Task: estimate the harmonic transition-state theory on RPBE//rev-vdW-DF2 result for the reaction NH2* + O* → NH* + OH* on Al/Ni-terminated NiAl(110).
Answer: base-10 logarithm of the per-site reverse rate constant in s⁻¹ at 300 °C and unit coverages 5.4

Q: What does harmonic transition-state theory on rev-vdW-DF2 give for the reaction Al(CH3CH(CH2)CH3)2(CH2CHCH2)* → Al(CH3CH(CH2)CH3)(CH2CHCH2)* + CH3CH(CH2)CH3* on Al/Co-terminated CoAl(110) (remark: this method missed its lab check on barriers)?
A: The base-10 logarithm of the per-site reverse rate constant in s⁻¹ at 300 °C and unit coverages is 5.9 and the log10 γ at 300 °C, γ = reaction probability per gas-surface collision is 0.0.

Task: estimate the harmonic transition-state theory on rev-vdW-DF2 result for the elementary step *MoF6 + *SiH3 → *MoF5 + *SiH3F on the Mo(110) surface (remark: this method missed its lab check on barriers; only an estimate, as no saddle converged).
Answer: base-10 logarithm of the per-site reverse rate constant in s⁻¹ at 300 °C and unit coverages -15.4

Q: What does harmonic transition-state theory on optB88-vdW//rev-vdW-DF2 give for SiH_ads → H_ads + Si_ads on the (10-15) surface of ruthenium (remark: the same calculation in rev-vdW-DF2 missed its lab check on barriers)?
A: The base-10 logarithm of the per-site reverse rate constant in s⁻¹ at 300 °C and unit coverages is 9.3.

Task: estimate the harmonic transition-state theory on RPBE//rev-vdW-DF2 result for SiCl3CH3* → SiCl2CH3* + Cl* on the Si-terminated (10-11) surface of hexagonal MoSi2.
Answer: base-10 logarithm of the per-site reverse rate constant in s⁻¹ at 300 °C and unit coverages 0.1 and log10 γ at 300 °C, γ = reaction probability per gas-surface collision -16.4

Q: What does harmonic transition-state theory on optB88-vdW//rev-vdW-DF2 give for the decomposition of chemisorbed or physisorbed SiFI to surface-bound SiF and I on Ni/Si-terminated NiSi(111) (remark: the same calculation in rev-vdW-DF2 missed its lab check on barriers; the saddle has no imaginary mode on a rigid slab; the surface itself rearranges; the saddle is mainly another motion than the bond's breaking)?
A: The base-10 logarithm of the per-site reverse rate constant in s⁻¹ at 300 °C and unit coverages is 4.7.

Q: What does harmonic transition-state theory on r2SCAN+rVV10//rev-vdW-DF2 give for the reaction Mo(NH2)Br3* → Mo(HBr)(NH)Br2* on Mo/N-terminated β-Mo2N(001) (remark: the same calculation in rev-vdW-DF2 missed its lab check on barriers)?
A: The log10 kb(300 °C) in s⁻¹, backward reaction is 7.3.

Q: What does harmonic transition-state theory on RPBE//rev-vdW-DF2 give for the reaction AlH(acac)* → Al(acac)* + H* on Co(0001) (acac: acetylacetonate)?
A: The base-10 logarithm of the per-site reverse rate constant in s⁻¹ at 300 °C and unit coverages is 12.1.

Task: estimate the harmonic transition-state theory on optB88-vdW//rev-vdW-DF2 result for RhCl2(a) → RhCl(a) + Cl(a) on the Rh(111) surface with a preadsorbed silicon density of 15.9 atoms/nm² (1.01 nm² cell) (remark: the same calculation in rev-vdW-DF2 missed its lab check on clean surfaces' barriers).
Answer: base-10 logarithm of the per-site reverse rate constant in s⁻¹ at 300 °C and unit coverages 9.9

Task: estimate the harmonic transition-state theory on optB88-vdW//rev-vdW-DF2 result for the reaction Nb(cyclo[CCHCHCHCH])(Cp)* → Nb(Cp)* + cyclo[CCHCHCHCH]* on Si-terminated NbSi2(10-12) (remark: the same calculation in rev-vdW-DF2 missed its lab check on barriers; the surface itself rearranges; the barrier may be far too high, as the path may not begin at the reactant's lowest pose).
Answer: base-10 logarithm of the per-site reverse rate constant in s⁻¹ at 300 °C and unit coverages 1.4

Q: What does harmonic transition-state theory on r2SCAN+rVV10//rev-vdW-DF2 give for the step in which adsorbed CH3NCH2 and adsorbed O react to give adsorbed CH3NCH and adsorbed OH on Cu(111) (remark: the same calculation in rev-vdW-DF2 missed its lab check on barriers)?
A: The base-10 logarithm of the per-site reverse rate constant in s⁻¹ at 300 °C and unit coverages is 3.7.

Q: What does harmonic transition-state theory on rev-vdW-DF2 give for AlBr3* → AlBr2* + Br* on W(110) (remark: this method missed its lab check on barriers; a bond is so stretched that an adsorbate may be little more than its pieces)?
A: The base-10 logarithm of the per-site reverse rate constant in s⁻¹ at 300 °C and unit coverages is 5.8.

Q: What does harmonic transition-state theory on r2SCAN+rVV10//rev-vdW-DF2 give for the reaction Co(CO)* → Co* + CO* on Co/Si-terminated CoSi(100) precovered with 13.7 Si per nm² (1.17 nm² cell) (remark: the same calculation in rev-vdW-DF2 missed its lab check on clean surfaces' barriers; an adsorbed state may be short-lived; the barrier may be too high, as the path starts above the reactants' lowest state; the saddle has no imaginary mode on a rigid slab; the slab's lower magnetic state isn't used)?
A: The base-10 logarithm of the per-site reverse rate constant in s⁻¹ at 300 °C and unit coverages is 9.9.

Q: What does harmonic transition-state theory on RPBE//rev-vdW-DF2 give for the Al(C2H5)3* + Ti(CH3)Cl3* ⟶ Al(C2H5)3Cl* + Ti(CH3)Cl2* step at the Al-terminated γ-TiAl (110) slab (remark: may include the slab's own magnetism; the saddle is only one stage's, and another may be higher; DFT didn't follow the whole path)?
A: The base-10 logarithm of the per-site reverse rate constant in s⁻¹ at 300 °C and unit coverages is 9.1.

Q: What does harmonic transition-state theory on RPBE//rev-vdW-DF2 give for the elementary step Si3H8* → SiH3SiH2* + SiH3* over the Si termination of CoSi2(111) covered by an additional 16.1 Si atoms per nm² (1.12 nm² cell)?
A: The base-10 logarithm of the per-site reverse rate constant in s⁻¹ at 300 °C and unit coverages is -6.9 and the log10 γ at 300 °C, γ = reaction probability per gas-surface collision is -17.0.

Q: What does harmonic transition-state theory on RPBE//rev-vdW-DF2 give for the reaction Pt(CH3)2* → Pt(CH3)* + CH3* on Si-terminated PtSi(011) (axes b < a < c) (remark: the barrier may be too low, as DFT didn't follow the whole path; an earlier saddle may be higher)?
A: The base-10 logarithm of the per-site reverse rate constant in s⁻¹ at 300 °C and unit coverages is 4.7.

Q: What does harmonic transition-state theory on RPBE//rev-vdW-DF2 give for Ta(CH3)3(NH2)Cl2* + H* → Ta(CH3)2(NH2)Cl2* + CH4* on the N-terminated ε-TaN(10-11) surface (remark: the barrier may be far too high, as the path may not begin at the reactant's lowest pose; the path may not begin at the reactant's pose)?
A: The base-10 logarithm of the per-site reverse rate constant in s⁻¹ at 300 °C and unit coverages is -18.4.

Q: What does harmonic transition-state theory on rev-vdW-DF2 give for the reaction Cl2* → 2 Cl* on Si-terminated C49-TiSi2(021) (axes a < c < b) (remark: this method missed its lab check on barriers; no saddle, as the path falls straight to the products; a reactant or product has no intact minimum)?
A: The base-10 logarithm of the per-site reverse rate constant in s⁻¹ at 300 °C and unit coverages is -19.8.

Q: What does harmonic transition-state theory on rev-vdW-DF2 give for the acac-release step BH2OC(CH3)(CHC(CH3)(O))* ⟶ acac* + BH2* at the Ir(211) surface (acac: acetylacetonate) (remark: this method missed its lab check on barriers; the barrier may be far too high, as the path may not begin at the reactant's lowest pose; the saddle is mainly another motion than the bond's breaking; further bonds break past the saddle)?
A: The base-10 logarithm of the per-site reverse rate constant in s⁻¹ at 300 °C and unit coverages is 4.1 and the log10 γ at 300 °C, γ = reaction probability per gas-surface collision is 0.0.

Task: estimate the harmonic transition-state theory on optB88-vdW//rev-vdW-DF2 result for the reaction SiI3N(C(CH3)(NCH3))(CH3)* → SiI2N(C(CH3)(NCH3))(CH3)* + I* on Ru/Si-terminated CsCl-type RuSi(110) (remark: the same calculation in rev-vdW-DF2 missed its lab check on barriers).
Answer: base-10 logarithm of the per-site reverse rate constant in s⁻¹ at 300 °C and unit coverages -8.7 and log10 γ at 300 °C, γ = reaction probability per gas-surface collision 0.0

Task: estimate the harmonic transition-state theory on RPBE//rev-vdW-DF2 result for the reaction Al(N(CH3)2)(hfac)* → Al(N(CH3)2)* + hfac* on Al-terminated θ-CuAl2(001) (hfac: hexafluoroacetylacetonate) (remark: the surface itself rearranges; the barrier may be too low, as DFT didn't follow the whole path; the barrier may be far too high, as the path may not begin at the reactant's lowest pose).
Answer: base-10 logarithm of the per-site reverse rate constant in s⁻¹ at 300 °C and unit coverages 5.4

Q: What does harmonic transition-state theory on RPBE//rev-vdW-DF2 give for the reaction HCHO* → CH2* + O* on Pt(111)?
A: The base-10 logarithm of the per-site reverse rate constant in s⁻¹ at 300 °C and unit coverages is 2.2 and the log10 γ at 300 °C, γ = reaction probability per gas-surface collision is -18.8.

Task: estimate the harmonic transition-state theory on r2SCAN+rVV10//rev-vdW-DF2 result for the elementary step ScI3* + AlCl2* → AlCl2I* + ScI2* on Al/Sc-terminated Al3Sc(111) (remark: the same calculation in rev-vdW-DF2 missed its lab check on barriers; the barrier may be too low, as DFT didn't follow the whole path).
Answer: base-10 logarithm of the per-site reverse rate constant in s⁻¹ at 300 °C and unit coverages 13.1

Task: estimate the harmonic transition-state theory on rev-vdW-DF2 result for the reaction cyclo[CH(SiH)CHCHCHCH]* → cyclo[CH(Si)CHCHCHCH]* + H* on Sc/Si-terminated ScSi(010) (axes c < a < b) (remark: this method missed its lab check on barriers).
Answer: base-10 logarithm of the per-site reverse rate constant in s⁻¹ at 300 °C and unit coverages 8.0